First-principles data

[r²SCAN, with a core hole] ScPtBi (F-43m), element: Pt: mean Pt 4f7/2 binding energy with a core hole = 72.42 eV, range of the Pt 4f7/2 binding energies over the sites = 0.00 eV
[r²SCAN, with a core hole] PtGaSi (F-43m, No. 216), element: Pt: mean Pt 4f7/2 binding energy with a core hole = 72.62 eV, range of the Pt 4f7/2 binding energies over the sites = 0.00 eV